Simulation summary

Q: What does r2SCAN give for Fe3LuScV (P213)?
A: The E_form is -0.10 eV per atom.

Task: estimate the HSE06 result for O4ReTi (I41md).
Answer: average altermagnetic splitting ⟨ΔE⟩ from HSE06 0.147 eV